r2SCAN meta-GGA predicts that GaCu3O6 (Pna2_1, No. 33) has a magnetization M of 0.20 Bohr magnetons per atom. r2SCAN meta-GGA gives MoBaS3 (P321, No. 150) a ρ_calc of 3.90 g/cc, an energy relative to the most stable decomposition products of 261 meV atom⁻¹ and a crystal binding energy relative to isolated atoms of 4.60 eV atom⁻¹. HSE06 hybrid DFT gives Na6Cd2O8 (R3m, No. 160) a computed band gap of 1.34 eV. r2SCAN meta-GGA predicts that BeB3N4 (P-43m, No. 215) has a cell volume per atom of 6.2 Å3/atom.